Computed values

H at an interstitial site in low-density amorphous InGaZnO4, ρ = 4.75 g cm⁻³ (averaged across samples, E_F at the CBM, relative to half the H2 energy) was studied in DD-PBE0 (remark: a learned potential made the glass; the activation energy is too high, to judge by measurements), where its E_f + E_m (lowest formation energy, long-range migration barrier), q = +1 equals 1.24 eV. InGaZnO4 (R3m) with Sb on 11.1% of the Zn sites (1.4×10²¹ cm⁻³) (crystal with Ga and Zn in separate layers, periodic array of neutral dopants, at the undoped r2SCAN lattice, no spin-orbit coupling) was studied in HSE06 on r²SCAN geometries (remark: not checked against measurements), where its band velocity renormalization v/v_undoped at the Fermi surface (corrected for Brillouin-zone folding) equals 0.93, its spectral weight retained by the unfolded band at E_F equals 82 %, its projection of the band onto Sb atoms at the Fermi surface equals 3.7 % and its percentage contribution of the replaced atom to the undoped band at the Fermi level equals 0.9 %. N_i in Ru2Al3 (space group I4/mmm) (lowest-energy site, N coordinated by 2 Al and 4 Ru, relative to gas-phase N2) was studied in r²SCAN (remark: not checked against measurements), where its solution energy E_sol excluding zero-point energy equals 0.38 eV and its dissolution energy including zero-point vibrational energy equals 0.42 eV. Within HSE06 on r²SCAN geometries, an In atom (neighbours O at 2.11, 2.16, 2.19, 2.19, 2.20 and 2.27 Å; nearest metal Ga at 3.12 Å; 2.08 Å from the defect) at an O vacancy (charge +2; the missing O was bonded to 2 In and 2 Ga; nearest metals In at 2.1 Å, Ga at 2.4 Å, Ga at 2.5 Å, In at 2.5 Å and Ga at 3.6 Å) in amorphous In-Ga-O with In:Ga = 1:2 (remark: such values missed their lab check, which had only other elements; a learned potential made the glass) is found to have a quadrupole coupling constant C_Q of ¹¹⁵In of 132 MHz and an asymmetry parameter of the nuclear quadrupole interaction of 0.87. the first intermediate on the reaction path for Ge–Si cleavage by HF2⁻(aq) in SiGe modeled as the Ge(SiH3)(OH)2-SiH3 cluster (no further explicit waters, etchant at 1 mol/L, associative path; at this point: adduct) was studied in ωB97M-V/SMD//B3LYP-D4, where its bond order (Wiberg) of the Ge–Si linkage to the departing fragment equals 0.93, its IAO partial charge of the central Ge equals 0.91 e, its IAO-derived partial atomic charge on the Si being displaced equals 0.41 e and its Ge-F WBO (newly formed bond) equals 0.37. the gas-phase electron-impact dissociative ionization SnH2Br + e⁻ → H⁺ + SnHBr + 2e⁻ was studied in ωB97M-V//ωB97X-D3(BJ) (remark: not checked against measurements), where its thermodynamic threshold (T = 0 K) equals 15.06 eV. Within PBEsol, PtAg3 (space group Pm-3m) (remark: not checked against measurements) is found to have a ρ₀λ product (constant mean free path approximation) of 9.75 ×10⁻¹⁶ Ω m². Within B3LYP-D4/C-PCM, the intermediate in the aqueous cleavage of the Si-F bond of Si(OSiH3)3-F (a cluster model of fluorinated SiO2) by OH⁻ (3 further explicit waters, etchant at 1 mol/L, associative path; at this point: adduct) is found to have a Si–F(leaving group) distance of 1.744 Å. Within r²SCAN, As on O's site in beta-Ga2O3 (space group C2/m) (on the O site with 3 Ga neighbours at a mean 1.87 Å, net spin 0 μB at charge +1 and 1 μB at charge 0, in a metastable form at charge 0) (remark: one charge is never the lowest (negative U); such energies were too low in their lab check) is found to have a vertical photoionization energy for electron emission from charge state 0 of 1.90 eV. Within rev-vdW-DF2, the elementary step CH2CCH* → CHCCH* + H* on the Si-terminated (011) surface of PtSi (axes b < a < c) (remark: not checked against measurements) is found to have a reaction energy at infinite separation of the adsorbed species of -0.40 eV. An O atom (neighbours In at 2.02 Å (which has 5 O), In at 2.04 Å (5 O), In at 2.15 Å (4 O); 3.19 Å from the defect) at an O vacancy (charge 0; the missing O was bonded to 2 In and 1 Ga; nearest metals In at 1.7 Å, In at 1.8 Å, Ga at 2.2 Å, In at 3.6 Å and Zn at 3.8 Å) in amorphous mixed oxide of indium, gallium and zinc in the atomic proportions 10:1:1 was studied in r²SCAN with a full core hole (remark: such values missed their lab check; a learned potential made the glass; it may ionize in a larger cell), where its O K-edge absorption onset shift relative to the same atom without the defect equals -0.57 eV and its ΔE_centroid (O K-edge XAS, relative to the same atom without the defect) equals 0.04 eV. Within PBEsol ΔSCF on r²SCAN+rVV10 geometries, a surface Co atom (bonded to 9 Co, and to S of the adsorbate; 0.1 Å above the adsorbate-free surface's top heavy atom; one of 2 alike) beside intact adsorbed MeSH on bare Co(0001) surface (coverage 1.19 × 10¹⁴ cm⁻²) (remark: its lab check passed, but had no case like this; at best metastable, as a reacted form is lower; about the mean of a spin-split line) is found to have a XPS chemical shift of Co 2p3/2 from the substrate component of -0.12 eV. Within HSE06 on r²SCAN+rVV10 geometries, an unsupported 2-cation-layer HfO2 (101) slab cleaved from the tetragonal P42/nmc phase (indexed with a = 3.6 Å, b = 3.6 Å, c = 5.2 Å, coverage of 4 H2O per 45 Å² on each surface) (remark: this method missed its lab check; it may have no barrier to the lower form; sensitive to the arrangement of H; only metastable; the k-mesh can miss a band edge) is found to have a bulk-referenced ionization potential (average of the two surfaces) of 6.60 eV. A Cl atom (bonded to P; one of 3 alike) of intact adsorbed PCl3 on bare Cu(111) surface (coverage 1.14 × 10¹⁴ cm⁻²) was studied in RPBE ΔSCF on r²SCAN+rVV10 geometries (remark: not checked against measurements; at best metastable, as a reacted form is lower), where its ΔBE(Cl 2p3/2) vs. Cl bonded to P in PCl3(g) (adsorbate-free surface work function Φ added) equals -2.44 eV. Within r²SCAN+rVV10, the clean Al(100) surface after uptake of 18.9 F atoms/nm² (cell area 1.27 nm²) (remark: a rebuilt layer, which a real surface needn't reach; from a provisional projection) is found to have an initial (pre-modification) average ICOHP of the surviving Al–Al back bonds of a lifted surface Al that gains 6 F from the added atoms of -2.58 eV and a bond-averaged ICOHP of the back bonds to Al left intact by the modification (modified surface, outwardly displaced surface Al bound to 6 added F) of -0.38 eV. interstitial C at the asymmetric 64° grain boundary (8 -9 1 12)/(3 2 -5 -18) in hcp Ru (site ranked 78 of 106 from the most stable by a learned potential, 0.8 solute atoms per nm²) was studied in PBEsol (remark: not checked against measurements; it moved off that site as it relaxed), where its segregation energy E_seg, referenced to the lowest-energy site in bulk Ru (negative means segregation is favorable) equals -0.64 eV. The reaction O-InMe2* + H2O → O-InMe(OH)* + CH4 (co-reactant's ligand exchange; following O-H* + InMe3 → O-InMe2* + CH4; the grafted In is bonded to one O and one OH of the surface) on α-cristobalite SiO2(101) with 4.9 single silanols per nm² (1.63 nm² cell) was studied in HSE06-D3(BJ)//r²SCAN+rVV10 (remark: r2SCAN+rVV10 missed its lab check on barriers), where its activation barrier from the adsorbed state equals 1.27 eV, its ΔE_TS with reactants at infinite separation as reference equals 0.49 eV and its reverse barrier height with respect to the products in their adsorbed state equals 1.56 eV. Within RPBE ΔSCF on r²SCAN+rVV10 geometries, a C atom (bonded to O and 2 C, and to Si of the surface) of intact adsorbed hexafluoroacetylacetone (enol) on bare (010) surface of NiSi (space group Pnma, b < a and b < c) (coverage 0.89 × 10¹⁴ cm⁻²) (remark: not checked against measurements; the thin slab distorts; the surface is metastable, as it has a lower form) is found to have a core-level C 1s binding-energy shift (relative to C bonded to O and 2 C in gaseous Hhfac, 1.31, 1.36 and 1.52 Å from its heavy neighbours, after adding the adsorbate-free surface's work function) of -3.03 eV. Within optB88-vdW//PBE0-D3(BJ), the gas-phase reaction NiCl2 → NiCl + Cl is found to have a ΔH_rxn at 298 K of 373.7 kJ/mol. Within r²SCAN with spin–orbit coupling + Boltzmann transport with a constant relaxation time, NiPdTe (space group Pnma) (r²SCAN geometry, b < c < a setting) (remark: the same calculation in r2SCAN missed its lab check on Hall coefficients for a constant mean free path) is found to have a 295 K ordinary Hall coeff. (low field, B along a, − for electrons, + for holes) of 0.338 ×10⁻¹⁰ m³/C, a weak-field ordinary Hall coefficient at 295 K with the magnetic field along the b axis of -3.82 ×10⁻¹⁰ m³/C, a low-field ordinary R_H (295 K, H ∥ c) of 4.95 ×10⁻¹⁰ m³/C and an ordinary Hall coefficient R_0 in the weak-field limit at 295 K, averaged over directions (negative for electron-like carriers) of 0.491 ×10⁻¹⁰ m³/C. A C atom (bonded to 3 H and C) of intact adsorbed Pt(MeCp)Me3 on bare α-Al2O3(0001) (coverage 0.73 per nm²) was studied in r²SCAN ΔSCF on r²SCAN+rVV10 geometries (remark: its lab check passed, but had no case like this), where its C 1s binding energy (referenced to the vacuum level of the adsorbate-free surface, calibrated to one measured line) equals 290.14 eV. Within RPBE, Cu substituting for Al at the Σ5 (310)[001] symmetric tilt grain boundary in CsCl-type IrAl (one solute atom per 0.85 nm²) (remark: not checked against measurements) is found to have a segregation energy at the most stable site, relative to a substitutional site in bulk IrAl (negative = favorable segregation) of -0.06 eV. Pt_Nb in NbSi2 (space group P6_222) was studied in RPBE + defect scattering theory (remark: not checked against measurements), where its Δρ_0,avg/c in the dilute limit equals 80.5 μΩ cm per at.%. Within a mean-field microkinetic model on rev-vdW-DF2 (worse than guessing on published processes), thermal ALD of CoAl on Al/Co-terminated CoAl(110) from Co(acac)2, then Al(CH3CH(CH2)CH3)3 (doses: 10 Pa for 2 s then 100 Pa for 10 s, with 5 s purges, acac: acetylacetonate) (remark: this model missed its lab check; the model has no sink for the precursor's carbon, so any that stays limits growth; no growth of CoAl, with solid C favoured; that may be false, as this functional puts deposition too far uphill; not yet steady) is found to have a net Al growth per cycle at 400 °C of 0.079 atoms/nm² and a net Co growth per cycle at 400 °C of 0.00 atoms/nm².